- strontium magnesium ruthenium hydride SrMg₂RuH₈ (space group P3̄m1): DFT-r2SCAN Raman scattering efficiency of the strongest peak in the 1800–2800 cm⁻¹ range 657.0 10⁻⁹ per cm and steradian
- NaBH₄ (space group P4₂/nmc): DFT-r2SCAN Raman scattering efficiency of the strongest peak in the 1800–2800 cm⁻¹ range 328.2 10⁻⁹ per cm and steradian